compound, system, functional, remark, result
"(111)-oriented CoSi2 with a bare surface ending in the atomic planes Si, Co, Si", "N atom (bonded to 2 H and C, and to Si of the surface) of intact adsorbed aniline, adsorbed at an areal density of 0.91/nm²", PBEsol ΔSCF on r2SCAN+rVV10 geometries, "its lab check passed, but had no case like this", N 1s core-level binding energy relative to EF (calibrated against one experimental peak) 400.96 eV
dissociation of adsorbed CH3CH(CH3)NC(CH3)NC(CH2)CH2 into adsorbed CH3CH(CH2)NC(CH3)NC(CH2)CH2 and H on Cu(111), -, rev-vdW-DF2, not checked against measurements, reaction energy at infinite separation of the adsorbed species 0.74 eV
Si36N22C28H54 model of a-SiCN:H at 39 at% H, "reaction Si-N + HBr → Si-Br + H-N of one molecule with one Si-N bond, at one 1.77 Å bond picked for a low transition state, with the attacked Si bonded to 1 H, 1 N and 2 C, and the leaving N to 1 H and 2 Si at angles of 114° and 121° to the bond", r2SCAN on r2SCAN+rVV10 geometries, "barely checked against measurements; the glass is a bond-switching model; probably about 0.2 eV too low, to judge by coupled cluster on molecules; the highest of 2 saddles", E(TS) − E(free molecule) − E(empty glass) 0.16 eV; ETS − E(lowest state of the molecule beside the bond) 0.33 eV
Si(nPr)Cl3 adsorbed on bare Mo(110), "coverage 0.89 per nm², intact", rev-vdW-DF2, "at best metastable, as a reacted form is lower in r2SCAN+rVV10", shortest bond from adsorbate Cl to surface Mo 2.69 Å
Si adatom on Si-terminated fluorite NiSi2(311), "bulk-truncated surface, most stable termination", RPBE, not checked against measurements; which defect holds an off-stoichiometry is unsure; this ideal face wouldn't be stable in equilibrium, effective formation energy with chemical potentials set by the stoichiometric bulk crystal at 300 °C -0.62 eV
a proton bound to N at the 180° domain wall on (10-10) in wurtzite GaN, "the zigzag inversion boundary IDB*, charge +1, one defect per 99 Å² of wall, wall moving held flat", r2SCAN on r2SCAN+rVV10 geometries, not checked against measurements, energy barrier for moving the defect-free domain wall over the same wall area 3.418 eV
diffusion of the Ru vacancy along the Σ7 (321)[-111] symmetric tilt grain boundary in CsCl-type RuAl, -, r²SCAN, not checked against measurements, E_seg relative to the same defect in bulk RuAl (negative = bound) -1.00 eV
amorphous HfO2 with 6.7 OH/nm², "reaction O-H* + Hf(OtBu)4 → O-Hf(OtBu)3* + tBuOH (Hf(OtBu)4 = tetrakis(tert-butoxo)hafnium) at a full inhibitor layer of acetylacetone (enol) (bound by Hacac + OH* → C5H7O2* + H2O; 3.3 per nm²), 1.19 nm² supercell, gas pressure 10 Pa", transition-state theory on r2SCAN+rVV10, "not checked against measurements; crowded by its periodic images; from a constrained structure, not a true saddle; one patch of a glass that a learned potential made; with estimated vibrations", "log₁₀ of the Arrhenius prefactor for the surface reaction starting from the adsorbed state, in s⁻¹, at 250 °C 8.8; log10 of the rate constant from the adsorbed state in s⁻¹ at 250 °C -30.1"